Computed values

NaPoSe2 (I41/amd) / PBEsol / density of electronic states g(E) within roughly 0.2 eV on either side of the Fermi level 0.224 states/eV per atom
TaCo (Cmcm, #63), (110)-oriented surface, 4.2 Å film / r²SCAN+SOC / density of electronic states g(E) within roughly 0.2 eV on either side of the Fermi level 0.951 states/eV per atom
C54 titanium digermanide (Fddd, #70), (001)-oriented surface, 8.7 Å film / r²SCAN+rVV10 / density of electronic states g(E) within roughly 0.2 eV on either side of the Fermi level 0.851 states/eV per atom
MgZr, (001) surface slab, about 10 Å thick ({100} on the underlying cubic axes) / LDA / density of electronic states g(E) within roughly 0.2 eV on either side of the Fermi level 1.424 states/eV per atom
Zr$_2$NbRh (P4/mmm, #123) / r2SCAN / density of electronic states g(E) within roughly 0.2 eV on either side of the Fermi level 0.969 states/eV per atom / average Fermi velocity 3.547 10⁵ m/s
RuPdP (F$\bar{4}$3m, #216), (110)-oriented surface, 5.9 Å film / PBEsol / density of electronic states g(E) within roughly 0.2 eV on either side of the Fermi level 0.855 states/eV per atom
Sr$_2$GeAsSb (P$\bar{1}$, #2) / rMS-RPBEl / density of electronic states g(E) within roughly 0.2 eV on either side of the Fermi level 0.135 states/eV per atom
CaNiRuGe$_2$ (I$\bar{4}$m2, #119), (100)-oriented surface, 8.0 Å film / optB86b-vdW / density of electronic states g(E) within roughly 0.2 eV on either side of the Fermi level 0.518 states/eV per atom
WCr$_2$, (10$\bar{1}$0) surface slab, about 8 Å thick, with Mo for the outermost Cr / SOGGA / density of electronic states g(E) within roughly 0.2 eV on either side of the Fermi level 1.202 states/eV per atom
Mg3Y2 (P4/mmm), (110) surface, 7.9 Å film / PBEsol / density of electronic states g(E) within roughly 0.2 eV on either side of the Fermi level 1.081 states/eV per atom
RhZn$_2$Ga (P6$_3$/mmc, #194) / HSE06 / density of electronic states g(E) within roughly 0.2 eV on either side of the Fermi level 0.369 states/eV per atom
RbWCl$_6$ (R$\bar{3}$m, #166), (11$\bar{2}$0)-oriented surface, 9.5 Å film / PBEsol / density of electronic states g(E) within roughly 0.2 eV on either side of the Fermi level 1.441 states/eV per atom
Ti$_3$Te (Pm$\bar{3}$m, #221) / mBEEF / density of electronic states g(E) within roughly 0.2 eV on either side of the Fermi level 1.274 states/eV per atom
Mg$_3$La$_3$PdIn$_2$, (10$\bar{1}$0) surface slab, about 13 Å thick (on the ordered crystal's own axes), with Ga for the outermost In / PBEsol / density of electronic states g(E) within roughly 0.2 eV on either side of the Fermi level 1.062 states/eV per atom
ScHfTi$_2$Sb$_2$ (I4mm, #107) / HSE06 / density of electronic states g(E) within roughly 0.2 eV on either side of the Fermi level 0.551 states/eV per atom
Ca$_3$PdCu (P2$_1$/m, #11), (010)-oriented surface, 6.3 Å film / HSE06 / density of electronic states g(E) within roughly 0.2 eV on either side of the Fermi level 0.497 states/eV per atom